Calculations on Pd substituting for Pt (site 2 of 3) in ZrTi4Pt3Si8 (space group Pm) (1 in 6) with DFT-LDA yield a density of states within about 0.4 eV of the Fermi level of 0.534 states/eV per atom.
Calculations on Zr substituting for V in V2Cr3 (space group I4/mmm) (1 in 10) with r2SCAN+rVV10 yield a density of states within about 0.4 eV of the Fermi level of 0.833 states/eV per atom.
With WC, we obtain for A15 V3Pd (space group Pm-3n) a density of states within about 0.4 eV of the Fermi level of 1.362 states/eV per atom.
Calculations on Mg at the Mn position in orthorhombic MnFeCo3Ni3 (space group Pmmm) (1 of 4 replaced) with GGA-PBEsol yield a density of states within about 0.4 eV of the Fermi level of 1.225 states/eV per atom, a spin polarisation near the Fermi level of -12.96 %, a net spin moment of the cell of 39.26 μB and a largest spin moment on one atom of 2.689 μB.
With GGA-PBEsol, we obtain for Si at the As position in cubic Ag3AsSe4 (space group P-43m) (1 of 4 replaced) a density of states within about 0.4 eV of the Fermi level of 0.485 states/eV per atom.
Calculations on Ag at the Pd position in orthorhombic Pt5Pd2Zn (space group Pbam) (1 of 8 replaced) with DFT-LDA yield a density of states within about 0.4 eV of the Fermi level of 1.092 states/eV per atom.
Calculations on Ti at the Hf position in tetragonal HfMoGa6 (space group P4/mmm) (1 of 4 replaced) with HSE06 hybrid DFT yield a density of states within about 0.4 eV of the Fermi level of 0.258 states/eV per atom.
Calculations on Ge at the Si position (next to 5 Hf, 3 Pd and 1 Si) in monoclinic Hf2PdSi2 (space group C2/m) (1 of 12 replaced) with r2SCAN meta-GGA yield a density of states within about 0.4 eV of the Fermi level of 0.383 states/eV per atom.
With DFT-LDA, we obtain for Ti2Pd3Ag (space group P4mm) a density of states within about 0.4 eV of the Fermi level of 0.595 states/eV per atom.
With HSE06 hybrid DFT, we obtain for Cu at the Au position in tetragonal Ni2AuIn (space group P4/mmm) (1 of 8 replaced) (remark: doubtful: the average over energy may be far from the value at the Fermi level itself, and can even change the other way) a density of states within about 0.4 eV of the Fermi level of 0.252 states/eV per atom.
With r2SCAN+rVV10, we obtain for a neutral Ba vacancy defect (9-fold site) in trigonal Ba3LaFe2O9 (space group P-3m1) (30-atom simulation cell) a density of states within about 0.4 eV of the Fermi level of 0.153 states/eV per atom, a spin polarisation near the Fermi level of -17.56 %, a net spin moment of the cell of 12.02 μB and a largest spin moment on one atom of 2.522 μB.
With r2SCAN+SOC, we obtain for substitutional Y in bcc Ta (dopant: Y, 1.85%) a density of states within about 0.4 eV of the Fermi level of 1.302 states/eV per atom.